{"compound": "MgNi3Ge2", "space_group": "P6mm", "method": "GGA-PBEsol", "net magnetic moment [μB per atom]": 0.00}
{"compound": "CsScP2Se6", "space_group": "P312", "method": "r²SCAN", "formation energy [eV per atom]": -0.90}
{"compound": "Zn3Ti4Mo3O20", "space_group": "P2/c", "system": "gap: own, wavelength: 589, thickness: 500", "method": "r2SCAN with independent particles and r2SCANh's gap", "spread of the onset of absorption between polarisations [eV]": 0.13, "absorption coefficient at 589 nm [per μm]": 0.00, "limiting solar efficiency of a film 500 nm thick [%]": 0.5, "electronic permittivity by independent particles": 5.83, "Abbe number": 16.1}
{"compound": "WMoO6", "space_group": "P-1", "method": "r2SCAN+U", "net magnetic moment [μB per atom]": 0.00}